Computed values

compound, case, method, remark, principal ¹⁷⁷Hf hyperfine value (smallest in size) [MHz], principal ¹⁷⁷Hf hyperfine value (middle in size) [MHz], principal ¹⁷⁷Hf hyperfine value (largest in size) [MHz]
ferroelectric orthorhombic HfO2, "carbon–carbon defect pair (C(O)–C(O)), charge -1, spin 1/2, on the O site with 4 Hf at a mean 2.18 Å and the O site with 4 Hf at a mean 2.18 Å, about C1 symmetry, nucleus: Hf with 6 O at 2.04 to 2.26 Å and 1 C at 2.45 Å, 3.55 Å from the atom with the most spin, mean of 2 alike", HSE06 hybrid DFT, "hardly checked against measurements for such a metal; the electron may be partly the host's own; the orbital term is left out, and may be large; the isotropic part lacks core polarization", 78.4, 80.7, 97.0